With r2SCAN+D3, we obtain for Sb3O6TeCl in Cm a net moment of 0.00 μB per atom.